{"formula": "trigonal RbY(SO₄)₂", "sg": "P-3", "xc": "r²SCAN", "conduction-band density-of-states effective mass [m₀]": 3.2, "NC (300 K) [per cm³]": 1.5e+20, "splitting between the lowest and second-lowest conduction bands [eV]": 0.13, "effective hole mass [m₀]": 10, "hole DOS effective mass [m₀]": 19, "valence-band effective DOS at 300 K [per cm³]": 2.1e+21}